Compound, Symmetry, Case, Theory, Remark, Largest spin moment on one atom [μB]
K₃NiO₂, P4₂/mnm, -, r2SCAN+rVV10, -, 0.843
CuF₂O₂, C2/m, -, sX-LDA, -, 0.893
Ba₂O₉V₃, P2₁, "Hf dopant on a vanadium site (site 3 of 3), site fraction 1/6", hybrid DFT (HSE06), "doubtful: differences from other cells or methods may come from unequal k-meshes, smearings or other settings", 0.836
GaO₃V, Cmcm, "(010) facet, 12.1 Å thick film", DFT (r2SCAN), not the ground state, 1.717